{"compound": "SrLa4Pt4", "space_group": "I4/m", "method": "r2SCAN meta-GGA", "average Bader charge of Sr [e]": 1.29, "average Bader charge of La [e]": 1.44, "average Bader charge of Pt [e]": -1.76}
{"compound": "Mg3PdO2(BO3)2", "space_group": "C2/m", "method": "r2SCAN meta-GGA", "average Bader charge of Mg [e]": 1.77, "average Bader charge of Pd [e]": 1.47, "average Bader charge of B [e]": 2.41, "average Bader charge of O [e]": -1.45}
{"compound": "CaSc2Ag3", "space_group": "P4/mmm", "method": "r2SCAN meta-GGA", "average Bader charge of Ca [e]": 1.32, "average Bader charge of Sc [e]": 1.54, "average Bader charge of Ag [e]": -1.47}
{"compound": "Ag(VO)2(PO4)2", "space_group": "P21/c", "method": "r2SCAN+U", "average Bader charge of Ag [e]": 0.83, "average Bader charge of V [e]": 2.29, "average Bader charge of P [e]": 3.89, "average Bader charge of O [e]": -1.32}